First-principles data

At the DFT-PBEsol level, MnFeZn2 [#225] shows a volume of 12.2 Å³ per atom.
According to DFT (r2SCAN), ordered In0.2Ga0.8Sb0.4P0.6 [#8] has a volume of 24.5 Å³ per atom.
According to PBEsol+SOC, K2FeGeTe4 [#121] (-1% uniaxial strain along [001]) (remark: doubtful: the gap is so narrow that the bands may be crossed or inverted) has a computed band gap of 0.06 eV.
At the DFT-PBEsol level, Nb6V4CrFe [#12] shows a volume of 14.8 Å³ per atom.